ordered Nb0.5Ta0.5CuAl2 [C2, No. 5] by DFT-r2SCAN => average distance from the Ta site to its 12 nearest neighbors 2.777 Å